Computed values

With r²SCAN, we obtain for trigonal OsBaTeO6 [P312] an electron DOS mass mde of 2.7 m0, a NC (300 K) of 1.1e+20 cm^-3, an energy distance to the next-lowest conduction band with the same spin orientation of 0.46 eV, an effective mass of a hole (m*h) of 0.82 m0, a density of states effective mass of holes of 2.3 m0 and a VB effective density of states at room temperature of 8.8e+19 cm^-3.

Calculations on monoclinic LiRbSi2O5 [P21] with r²SCAN yield an electron DOS mass mde of 0.48 m0, a NC (300 K) of 8.5e+18 cm^-3, an energy difference between the first and second conduction bands of 2.24 eV, an effective mass of a hole (m*h) of 22 m0, a density of states effective mass of holes of 22 m0 and a VB effective density of states at room temperature of 2.7e+21 cm^-3.

With r²SCAN+rVV10, we obtain for monoclinic YPrTl2Se4 [P2/m] an electron DOS mass mde of 1.2 m0, a NC (300 K) of 3.2e+19 cm^-3, an energy difference between the first and second conduction bands of 0.12 eV, an effective mass of a hole (m*h) of 0.28 m0, a density of states effective mass of holes of 0.29 m0 and a VB effective density of states at room temperature of 4e+18 cm^-3.

Calculations on monoclinic SmP5O14 [P21/c] with r²SCAN yield an electron DOS mass mde of 0.55 m0, a NC (300 K) of 1e+19 cm^-3, an energy difference between the first and second conduction bands of 0.42 eV, an effective mass of a hole (m*h) of 27 m0, a density of states effective mass of holes of 13 m0 and a VB effective density of states at room temperature of 1.1e+21 cm^-3.

With r²SCAN, we obtain for monoclinic MnBi3S6 [P21/m] an electron DOS mass mde of 2.4 m0, a NC (300 K) of 9.4e+19 cm^-3, an energy distance to the next-lowest conduction band with the same spin orientation of 0.78 eV, an effective mass of a hole (m*h) of 4.2 m0, a density of states effective mass of holes of 7.8 m0 and a VB effective density of states at room temperature of 5.5e+20 cm^-3.

Calculations on monoclinic YTl3Cl6 [C2] with r²SCAN+rVV10 yield an electron DOS mass mde of 1.0 m0, a NC (300 K) of 2.7e+19 cm^-3, an energy difference between the first and second conduction bands of 0.53 eV, an effective mass of a hole (m*h) of 2.7 m0, a density of states effective mass of holes of 7.0 m0 and a VB effective density of states at room temperature of 4.7e+20 cm^-3.

Calculations on CuAs4S3Cl [Pbcm] with r²SCAN+rVV10 yield an electron DOS mass mde of 0.87 m0, a NC (300 K) of 2e+19 cm^-3, an energy difference between the first and second conduction bands of 0.10 eV, an effective mass of a hole (m*h) of 1.8 m0, a density of states effective mass of holes of 1.2 m0 and a VB effective density of states at room temperature of 3.4e+19 cm^-3.

With r²SCAN+rVV10, we obtain for cubic CdFrCl3 [Pm-3m] an electron DOS mass mde of 0.27 m0, a NC (300 K) of 3.6e+18 cm^-3, an energy difference between the first and second conduction bands of 3.85 eV, an effective mass of a hole (m*h) of 0.89 m0, a density of states effective mass of holes of 4.9 m0 and a VB effective density of states at room temperature of 2.7e+20 cm^-3.

With r²SCAN, we obtain for monoclinic Sc5TlS8 [C2/m] an electron DOS mass mde of 1.3 m0, a NC (300 K) of 3.7e+19 cm^-3, an energy difference between the first and second conduction bands of 0.19 eV, an effective mass of a hole (m*h) of 0.73 m0, a density of states effective mass of holes of 1.1 m0 and a VB effective density of states at room temperature of 2.7e+19 cm^-3.

Calculations on orthorhombic Th2BeBaN4 [Cmcm] with r²SCAN yield an electron DOS mass mde of 0.57 m0, a NC (300 K) of 1.1e+19 cm^-3, an energy difference between the first and second conduction bands of 0.50 eV, an effective mass of a hole (m*h) of 1.9 m0, a density of states effective mass of holes of 5.5 m0 and a VB effective density of states at room temperature of 3.2e+20 cm^-3.

Calculations on rhombohedral ZrCe3Rb3Se8 [R-3m] with r²SCAN+rVV10 yield an electron DOS mass mde of 0.63 m0, a NC (300 K) of 1.3e+19 cm^-3, an energy distance to the next-lowest conduction band with the same spin orientation of 0.20 eV, an energy of the opposite-spin conduction band minimum above the CBM of 0.08 eV, a density of states effective mass of holes of 23 m0 and a VB effective density of states at room temperature of 2.7e+21 cm^-3.

Calculations on monoclinic RbPuS2O8 [P2/c] with r²SCAN yield an electron DOS mass mde of 34 m0, a NC (300 K) of 4.9e+21 cm^-3, an energy distance to the next-lowest conduction band with the same spin orientation of 0.03 eV, a density of states effective mass of holes of 27 m0, a VB effective density of states at room temperature of 3.4e+21 cm^-3 and a splitting between the top valence band and the next same-spin band of 0.18 eV.